Computed values

Q: What does r2SCAN+rVV10 give for AuSbF2 (C2, no. 5)?
A: The atomic volume is 18 A^3/atom.